Relaxed structures from a DFT study of the etch step (*Si)2(*SiF)SiF + CF2(g) → (*Si)(*SiF)SiF-CF2-*Si (CF2 inserting into the Si-Si back bond) on Si(100)-(2×1), with one F on each dimer atom

They can include metastable forms, forms that only their symmetry keeps from distorting, and reference structures, such as a clean host or a free molecule. Many lattices were held, and may come from another functional. Learned potentials proposed many of the starting structures, and made any amorphous part.

A slab (1 C, 10 F, 16 H and 56 Si atoms), relaxed in r2SCAN+rVV10 with the first 32 atoms held:
83
Lattice="10.8715 0 0 0 10.8715 0 0 0 27.5" pbc="T T F"
H 0.806 0.806 6.004
H 6.24 0.804 6
H 1.912 1.912 6.004
H 7.35 1.914 6
H 3.523 3.523 6.004
H 8.957 3.522 6
H 4.63 4.63 6.004
H 10.068 4.632 6
H 0.804 6.24 6
H 6.241 6.241 6.004
H 1.914 7.35 6
H 7.348 7.348 6.004
H 3.522 8.957 6
H 8.959 8.959 6.004
H 4.632 10.068 6
H 10.066 10.066 6.004
Si 0 0 6.927
Si 5.436 0 6.927
Si 2.718 2.718 6.927
Si 8.154 2.718 6.927
Si 0 5.436 6.927
Si 5.436 5.436 6.927
Si 2.718 8.154 6.927
Si 8.154 8.154 6.927
Si 4.077 1.359 8.286
Si 9.513 1.359 8.286
Si 1.359 4.077 8.286
Si 6.795 4.077 8.286
Si 4.077 6.795 8.286
Si 9.513 6.795 8.286
Si 1.359 9.513 8.286
Si 6.795 9.513 8.286
Si 8.135 0.017 9.64
Si 5.453 2.7 9.64
Si 10.852 2.74 9.642
Si 8.176 5.416 9.642
Si 2.696 5.454 9.642
Si 0.019 8.131 9.641
Si 5.419 8.171 9.641
Si 2.737 10.854 9.64
Si 1.361 1.365 10.928
Si 4.072 4.075 10.929
Si 6.801 6.796 10.929
Si 9.511 9.507 10.927
Si 6.798 1.363 11.06
Si 9.519 4.083 11.07
Si 1.351 6.786 11.069
Si 4.074 9.509 11.06
Si 0.001 0 12.243
Si 5.437 5.434 12.246
Si 2.709 2.726 12.265
Si 8.164 8.144 12.263
Si 5.437 0 12.44
Si 8.159 2.723 12.45
Si 2.712 8.147 12.447
Si 0 5.434 12.482
Si 9.572 1.306 13.711
Si 4.028 1.41 13.709
Si 6.744 4.135 13.715
Si 4.127 6.735 13.711
Si 6.846 9.462 13.707
Si 1.301 9.562 13.708
Si 1.411 4.022 13.76
Si 9.46 6.846 13.759
Si 2.23 0.484 14.904
Si 0.517 2.183 14.923
Si 4.948 3.208 14.911
Si 3.247 4.921 14.925
Si 7.623 5.952 14.924
Si 5.922 7.664 14.905
Si 10.358 8.683 14.922
Si 8.645 10.382 14.907
F 2.619 0.095 16.411
F 5.336 2.821 16.419
F 5.535 8.052 16.413
F 8.256 10.769 16.415
F 0.15 2.482 16.458
F 2.937 5.293 16.455
F 7.923 5.59 16.46
F 10.732 8.374 16.453
C 10.847 5.405 17.014
F 10.121 4.679 17.807
F 0.701 6.142 17.797

A slab (1 C, 10 F, 16 H and 56 Si atoms), relaxed in r2SCAN+rVV10 with the first 32 atoms held:
83
Lattice="10.8715 0 0 0 10.8715 0 0 0 27.5" pbc="T T F"
H 0.806 0.806 6.004
H 6.24 0.804 6
H 1.912 1.912 6.004
H 7.35 1.914 6
H 3.523 3.523 6.004
H 8.957 3.522 6
H 4.63 4.63 6.004
H 10.068 4.632 6
H 0.804 6.24 6
H 6.241 6.241 6.004
H 1.914 7.35 6
H 7.348 7.348 6.004
H 3.522 8.957 6
H 8.959 8.959 6.004
H 4.632 10.068 6
H 10.066 10.066 6.004
Si 0 0 6.927
Si 5.436 0 6.927
Si 2.718 2.718 6.927
Si 8.154 2.718 6.927
Si 0 5.436 6.927
Si 5.436 5.436 6.927
Si 2.718 8.154 6.927
Si 8.154 8.154 6.927
Si 4.077 1.359 8.286
Si 9.513 1.359 8.286
Si 1.359 4.077 8.286
Si 6.795 4.077 8.286
Si 4.077 6.795 8.286
Si 9.513 6.795 8.286
Si 1.359 9.513 8.286
Si 6.795 9.513 8.286
Si 8.136 0.017 9.64
Si 5.453 2.699 9.64
Si 10.853 2.74 9.641
Si 8.176 5.416 9.641
Si 2.696 5.455 9.641
Si 0.019 8.131 9.642
Si 5.418 8.172 9.64
Si 2.737 10.854 9.64
Si 1.361 1.365 10.928
Si 4.072 4.075 10.928
Si 6.801 6.796 10.927
Si 9.511 9.507 10.928
Si 6.799 1.363 11.06
Si 9.521 4.085 11.069
Si 1.352 6.787 11.069
Si 4.074 9.509 11.059
Si 0.001 0 12.244
Si 5.437 5.436 12.243
Si 2.709 2.727 12.264
Si 8.163 8.144 12.263
Si 5.436 -0.001 12.439
Si 8.161 2.724 12.448
Si 2.712 8.147 12.448
Si 0.001 5.436 12.482
Si 9.572 1.309 13.71
Si 4.027 1.408 13.706
Si 6.746 4.136 13.71
Si 4.128 6.736 13.71
Si 6.845 9.462 13.706
Si 1.301 9.563 13.71
Si 1.413 4.024 13.76
Si 9.46 6.848 13.759
Si 2.229 0.486 14.906
Si 0.516 2.186 14.923
Si 4.951 3.206 14.904
Si 3.252 4.919 14.923
Si 7.623 5.951 14.923
Si 5.923 7.664 14.906
Si 10.355 8.687 14.921
Si 8.642 10.386 14.904
F 2.617 0.099 16.414
F 5.339 2.818 16.411
F 5.533 8.054 16.413
F 8.255 10.773 16.412
F 0.146 2.492 16.456
F 2.952 5.287 16.457
F 7.932 5.581 16.455
F 10.721 8.385 16.455
C 0.025 5.454 17.02
F 10.165 4.725 17.804
F 0.748 6.185 17.811

A slab (1 C, 10 F, 16 H and 56 Si atoms), relaxed in r2SCAN+rVV10 with the first 32 atoms held:
83
Lattice="10.8715 0 0 0 10.8715 0 0 0 27.5" pbc="T T F"
H 0.806 0.806 6.004
H 6.24 0.804 6
H 1.912 1.912 6.004
H 7.35 1.914 6
H 3.523 3.523 6.004
H 8.957 3.522 6
H 4.63 4.63 6.004
H 10.068 4.632 6
H 0.804 6.24 6
H 6.241 6.241 6.004
H 1.914 7.35 6
H 7.348 7.348 6.004
H 3.522 8.957 6
H 8.959 8.959 6.004
H 4.632 10.068 6
H 10.066 10.066 6.004
Si 0 0 6.927
Si 5.436 0 6.927
Si 2.718 2.718 6.927
Si 8.154 2.718 6.927
Si 0 5.436 6.927
Si 5.436 5.436 6.927
Si 2.718 8.154 6.927
Si 8.154 8.154 6.927
Si 4.077 1.359 8.286
Si 9.513 1.359 8.286
Si 1.359 4.077 8.286
Si 6.795 4.077 8.286
Si 4.077 6.795 8.286
Si 9.513 6.795 8.286
Si 1.359 9.513 8.286
Si 6.795 9.513 8.286
Si 8.136 0.018 9.641
Si 5.453 2.7 9.641
Si 10.854 2.74 9.639
Si 8.176 5.418 9.638
Si 2.697 5.456 9.645
Si 0.02 8.133 9.645
Si 5.414 8.172 9.639
Si 2.736 10.85 9.639
Si 1.36 1.36 10.922
Si 4.075 4.076 10.931
Si 6.796 6.795 10.922
Si 9.512 9.51 10.931
Si 6.795 1.359 11.06
Si 9.529 4.093 11.062
Si 1.359 6.794 11.074
Si 4.061 9.497 11.062
Si 0.005 0.001 12.25
Si 2.712 2.716 12.256
Si 5.437 5.44 12.25
Si 8.152 8.148 12.255
Si 8.168 2.732 12.428
Si 5.422 10.858 12.428
Si 0.009 5.445 12.482
Si 2.708 8.144 12.48
Si 9.571 1.327 13.696
Si 4.017 1.387 13.699
Si 1.426 4.022 13.746
Si 6.763 4.135 13.696
Si 4.13 6.723 13.74
Si 9.457 6.862 13.746
Si 6.823 9.453 13.699
Si 1.288 9.566 13.74
Si 2.213 0.499 14.927
Si 0.502 2.212 14.929
Si 4.986 3.165 14.873
Si 3.29 4.862 14.911
Si 7.648 5.937 14.929
Si 5.935 7.648 14.927
Si 10.298 8.726 14.911
Si 8.601 10.421 14.873
F 2.609 0.111 16.433
F 0.104 2.596 16.435
F 5.38 2.774 16.378
F 8.033 5.54 16.435
C 1.402 6.837 16.403
F 5.547 8.045 16.433
F 8.21 10.816 16.378
F 3.088 5.084 16.501
F 10.521 8.523 16.5
F 2.211 7.646 17.025
F 0.756 6.191 17.323

A slab (1 C, 10 F, 16 H and 56 Si atoms), relaxed in r2SCAN+rVV10 with the first 32 atoms held:
83
Lattice="10.8715 0 0 0 10.8715 0 0 0 27.5" pbc="T T F"
H 0.806 0.806 6.004
H 6.24 0.804 6
H 1.912 1.912 6.004
H 7.35 1.914 6
H 3.523 3.523 6.004
H 8.957 3.522 6
H 4.63 4.63 6.004
H 10.068 4.632 6
H 0.804 6.24 6
H 6.241 6.241 6.004
H 1.914 7.35 6
H 7.348 7.348 6.004
H 3.522 8.957 6
H 8.959 8.959 6.004
H 4.632 10.068 6
H 10.066 10.066 6.004
Si 0 0 6.927
Si 5.436 0 6.927
Si 2.718 2.718 6.927
Si 8.154 2.718 6.927
Si 0 5.436 6.927
Si 5.436 5.436 6.927
Si 2.718 8.154 6.927
Si 8.154 8.154 6.927
Si 4.077 1.359 8.286
Si 9.513 1.359 8.286
Si 1.359 4.077 8.286
Si 6.795 4.077 8.286
Si 4.077 6.795 8.286
Si 9.513 6.795 8.286
Si 1.359 9.513 8.286
Si 6.795 9.513 8.286
Si 8.133 0.022 9.639
Si 5.449 2.714 9.644
Si 10.847 2.745 9.642
Si 2.7 5.454 9.645
Si 0.034 8.123 9.638
Si 5.421 8.162 9.64
Si 2.735 10.854 9.62
Si 8.16 5.421 9.659
Si 1.352 1.345 10.904
Si 9.517 9.497 10.901
Si 4.064 4.079 10.951
Si 6.756 6.775 10.97
Si 4.082 9.524 11.026
Si 6.797 1.381 11.055
Si 9.524 4.095 11.081
Si 1.381 6.796 11.081
Si 10.854 0.001 12.227
Si 2.726 2.666 12.234
Si 8.185 8.124 12.23
Si 5.357 5.448 12.346
Si 2.726 8.211 12.437
Si 5.447 10.862 12.411
Si 8.135 2.752 12.459
Si 0.036 5.435 12.488
Si 6.92 9.497 13.639
Si 9.543 1.302 13.681
Si 4.028 1.358 13.699
Si 1.409 3.917 13.698
Si 9.48 6.848 13.739
Si 1.279 9.58 13.699
Si 6.716 4.155 13.76
Si 4.189 6.947 13.784
Si 2.204 0.481 14.917
Si 0.458 2.156 14.897
Si 7.666 5.964 14.946
Si 6.068 7.78 14.934
Si 10.361 8.681 14.927
Si 8.663 10.394 14.893
Si 5.009 3.074 14.965
Si 3.028 4.361 15.336
C 3.167 6.243 15.301
F 1.871 6.784 15.252
F 2.602 0.081 16.416
F 5.533 2.542 16.383
F 0.014 2.567 16.379
F 5.821 8.297 16.429
F 8.229 10.785 16.383
F 8.044 5.574 16.453
F 3.705 6.724 16.473
F 10.714 8.35 16.452
F 2.518 3.899 16.781

A slab (1 C, 10 F, 16 H and 56 Si atoms), relaxed in r2SCAN+rVV10 with the first 32 atoms held:
83
Lattice="10.8715 0 0 0 10.8715 0 0 0 27.5" pbc="T T F"
H 0.806 0.806 6.004
H 6.24 0.804 6
H 1.912 1.912 6.004
H 7.35 1.914 6
H 3.523 3.523 6.004
H 8.957 3.522 6
H 4.63 4.63 6.004
H 10.068 4.632 6
H 0.804 6.24 6
H 6.241 6.241 6.004
H 1.914 7.35 6
H 7.348 7.348 6.004
H 3.522 8.957 6
H 8.959 8.959 6.004
H 4.632 10.068 6
H 10.066 10.066 6.004
Si 0 0 6.927
Si 5.436 0 6.927
Si 2.718 2.718 6.927
Si 8.154 2.718 6.927
Si 0 5.436 6.927
Si 5.436 5.436 6.927
Si 2.718 8.154 6.927
Si 8.154 8.154 6.927
Si 4.077 1.359 8.286
Si 9.513 1.359 8.286
Si 1.359 4.077 8.286
Si 6.795 4.077 8.286
Si 4.077 6.795 8.286
Si 9.513 6.795 8.286
Si 1.359 9.513 8.286
Si 6.795 9.513 8.286
Si 8.134 0.019 9.64
Si 5.455 2.698 9.641
Si 10.852 2.738 9.641
Si 8.173 5.417 9.641
Si 2.699 5.456 9.642
Si 0.022 8.133 9.641
Si 5.414 8.174 9.641
Si 2.737 10.851 9.642
Si 1.36 1.36 10.927
Si 4.077 4.077 10.928
Si 6.793 6.796 10.926
Si 9.514 9.512 10.924
Si 6.793 1.357 11.064
Si 9.514 4.079 11.064
Si 1.364 6.798 11.068
Si 4.073 9.51 11.068
Si 8.154 8.155 12.249
Si 2.719 2.718 12.255
Si 5.433 5.439 12.254
Si 0.001 10.87 12.251
Si 8.153 2.718 12.449
Si 0.005 5.439 12.452
Si 2.718 8.154 12.471
Si 5.432 10.87 12.455
Si 9.566 1.307 13.713
Si 4.019 1.411 13.724
Si 1.417 4.026 13.721
Si 6.741 4.13 13.714
Si 4.138 6.739 13.736
Si 9.46 6.851 13.715
Si 6.848 9.456 13.717
Si 1.3 9.572 13.731
Si 2.205 0.516 14.928
Si 0.496 2.224 14.917
Si 4.94 3.215 14.919
Si 3.229 4.924 14.926
Si 7.66 5.931 14.915
Si 5.958 7.643 14.924
Si 10.354 8.664 14.919
Si 8.65 10.377 14.914
F 2.573 0.163 16.448
F 0.105 2.612 16.423
F 5.333 2.828 16.424
F 2.854 5.284 16.445
F 8.05 5.543 16.421
F 5.62 8.016 16.446
F 2.724 8.138 16.392
F 10.702 8.287 16.441
F 8.265 10.766 16.421
C 2.884 8.236 17.713
F 1.962 7.473 18.2

A slab (1 C, 10 F, 16 H and 56 Si atoms), relaxed in r2SCAN+rVV10 with the first 32 atoms held:
83
Lattice="10.8715 0 0 0 10.8715 0 0 0 27.5" pbc="T T F"
H 0.806 0.806 6.004
H 6.24 0.804 6
H 1.912 1.912 6.004
H 7.35 1.914 6
H 3.523 3.523 6.004
H 8.957 3.522 6
H 4.63 4.63 6.004
H 10.068 4.632 6
H 0.804 6.24 6
H 6.241 6.241 6.004
H 1.914 7.35 6
H 7.348 7.348 6.004
H 3.522 8.957 6
H 8.959 8.959 6.004
H 4.632 10.068 6
H 10.066 10.066 6.004
Si 0 0 6.927
Si 5.436 0 6.927
Si 2.718 2.718 6.927
Si 8.154 2.718 6.927
Si 0 5.436 6.927
Si 5.436 5.436 6.927
Si 2.718 8.154 6.927
Si 8.154 8.154 6.927
Si 4.077 1.359 8.286
Si 9.513 1.359 8.286
Si 1.359 4.077 8.286
Si 6.795 4.077 8.286
Si 4.077 6.795 8.286
Si 9.513 6.795 8.286
Si 1.359 9.513 8.286
Si 6.795 9.513 8.286
Si 8.132 0.02 9.638
Si 5.44 2.704 9.644
Si 10.863 2.732 9.64
Si 8.172 5.419 9.621
Si 2.701 5.452 9.645
Si 0.031 8.118 9.638
Si 5.41 8.178 9.642
Si 2.734 10.865 9.659
Si 6.809 6.801 10.904
Si 9.528 9.507 10.9
Si 1.38 1.398 10.97
Si 4.076 4.088 10.951
Si 9.503 4.072 11.027
Si 6.774 1.356 11.054
Si 1.358 6.772 11.08
Si 4.06 9.499 11.081
Si 5.487 5.427 12.235
Si 8.156 8.17 12.227
Si 0.029 10.839 12.228
Si 2.708 2.796 12.347
Si 8.164 2.706 12.41
Si 10.818 5.426 12.439
Si 5.405 0.016 12.459
Si 2.719 8.115 12.488
Si 9.527 1.231 13.637
Si 6.796 4.124 13.698
Si 4.234 6.74 13.701
Si 9.447 6.872 13.701
Si 1.305 9.543 13.736
Si 6.853 9.479 13.681
Si 4.001 1.434 13.76
Si 1.21 3.964 13.787
Si 2.188 0.485 14.943
Si 0.373 2.083 14.931
Si 7.673 5.947 14.917
Si 5.998 7.693 14.897
Si 10.345 8.664 14.927
Si 8.632 10.36 14.894
Si 5.084 3.138 14.966
C 1.913 4.977 15.312
Si 3.796 5.118 15.34
F 1.37 6.272 15.271
F 10.728 2.326 16.425
F 5.617 2.612 16.382
F 8.073 5.547 16.414
F 5.59 8.141 16.38
F 8.241 10.795 16.385
F 2.574 0.108 16.452
F 1.433 4.431 16.48
F 10.681 8.313 16.451
F 4.267 5.629 16.781

A slab (1 C, 10 F, 16 H and 56 Si atoms), relaxed in r2SCAN+rVV10 with the first 32 atoms held:
83
Lattice="10.8715 0 0 0 10.8715 0 0 0 27.5" pbc="T T F"
H 0.806 0.806 6.004
H 6.24 0.804 6
H 1.912 1.912 6.004
H 7.35 1.914 6
H 3.523 3.523 6.004
H 8.958 3.522 6
H 4.63 4.63 6.004
H 10.068 4.632 6
H 0.804 6.24 6
H 6.241 6.241 6.004
H 7.348 7.348 6.004
H 1.914 7.35 6
H 3.522 8.958 6
H 8.959 8.959 6.004
H 4.632 10.068 6
H 10.066 10.066 6.004
Si 0 0 6.927
Si 5.436 0 6.927
Si 2.718 2.718 6.927
Si 8.154 2.718 6.927
Si 0 5.436 6.927
Si 5.436 5.436 6.927
Si 2.718 8.154 6.927
Si 8.154 8.154 6.927
Si 4.077 1.359 8.286
Si 9.513 1.359 8.286
Si 1.359 4.077 8.286
Si 6.795 4.077 8.286
Si 4.077 6.795 8.286
Si 9.513 6.795 8.286
Si 1.359 9.513 8.286
Si 6.795 9.513 8.286
Si 8.133 0.02 9.639
Si 5.441 2.704 9.644
Si 10.863 2.732 9.64
Si 8.172 5.419 9.62
Si 2.7 5.453 9.645
Si 0.031 8.118 9.638
Si 5.41 8.178 9.642
Si 2.734 10.865 9.66
Si 6.809 6.801 10.904
Si 9.528 9.508 10.902
Si 1.381 1.398 10.97
Si 4.076 4.089 10.95
Si 9.502 4.072 11.026
Si 6.775 1.357 11.055
Si 1.359 6.773 11.081
Si 4.06 9.5 11.082
Si 5.489 5.427 12.235
Si 8.155 8.17 12.228
Si 0.03 10.84 12.23
Si 2.709 2.797 12.346
Si 8.164 2.707 12.413
Si 10.817 5.426 12.437
Si 5.406 0.017 12.459
Si 2.72 8.115 12.489
Si 9.529 1.233 13.64
Si 6.795 4.124 13.701
Si 4.237 6.743 13.7
Si 9.447 6.872 13.701
Si 1.306 9.543 13.737
Si 6.854 9.48 13.683
Si 4.002 1.435 13.76
Si 1.211 3.965 13.785
Si 2.191 0.484 14.943
Si 0.377 2.085 14.932
Si 7.673 5.947 14.919
Si 6 7.694 14.9
Si 10.346 8.663 14.927
Si 8.634 10.361 14.895
Si 5.08 3.141 14.969
F 1.376 6.289 15.242
C 1.91 4.99 15.303
Si 3.793 5.123 15.339
F 2.582 0.106 16.45
F 10.736 2.332 16.428
F 5.609 2.619 16.389
F 8.072 5.547 16.417
F 5.592 8.141 16.382
F 8.244 10.795 16.386
F 1.418 4.463 16.474
F 10.682 8.312 16.451
F 4.259 5.633 16.782
